1. KSc2InTe4 (P2/m, No. 10): HSEsol formation energy -1.22 eV per atom
2. YAlC (P4/nmm, No. 129): r2SCAN formation energy -0.43 eV per atom
3. Ca2BeN2 (Ibam): r²SCAN+rVV10 formation energy -1.07 eV per atom
4. Rb2SbF5 (rubidium pentafluoroantimonate(III)) (Cmcm, No. 63): PBE formation energy -2.62 eV per atom
5. NaYGeO4 (Cmcm, No. 63): PBE formation energy -2.41 eV per atom
6. inverse Heusler Mn2NiSn: r²SCAN+rVV10 formation energy -0.14 eV per atom
7. CsK2Zn3As3 (Cm, No. 8): HSEsol formation energy -0.52 eV per atom
8. NbRu2Be (Fm-3m, No. 225): r2SCAN formation energy -0.34 eV per atom
9. HoIrSi (Pnma, No. 62): PBE formation energy -1.07 eV per atom
10. CsBiCl6 (F-43m, No. 216): HSEsol formation energy -1.02 eV per atom
11. PdCrF6 (I4/m, No. 87): r²SCAN+U formation energy -2.18 eV per atom
12. LaMgCu2 (P6_3/mmc, No. 194): r2SCAN formation energy -0.15 eV per atom
13. InSbTe2 (R-3m, No. 166): r²SCAN+rVV10 formation energy -0.20 eV per atom
14. KGdPt5Cd2 (R-3m, No. 166): r2SCAN formation energy -0.65 eV per atom
15. Li3Zn2B2O5(BO3) (Amm2, No. 38): r2SCAN formation energy -2.27 eV per atom
16. KPrTe2 (R-3m, No. 166): PBE formation energy -1.42 eV per atom
17. Sr2Ge (Fm-3m): r²SCAN+rVV10 formation energy -0.64 eV per atom
18. LuOF (lutetium oxide fluoride) (R-3m, No. 166): r²SCAN+D4 formation energy -4.18 eV per atom
19. NaCaVF5 (C2/m, No. 12): r²SCAN+U formation energy -3.44 eV per atom
20. Co3TeO6 (cobalt orthotellurate) (R3, No. 146): r2SCAN formation energy -1.14 eV per atom
21. CsSiF5 (Cmc2_1, No. 36): PBE formation energy -3.14 eV per atom
22. NaWMoO6 (F-43m, No. 216): PBE formation energy -2.08 eV per atom
23. Mg2(OH)3Br (R-3m, No. 166): PBE formation energy -1.73 eV per atom
24. Cr2CuH2 (I4/mmm, No. 139): PBEsol formation energy 0.09 eV per atom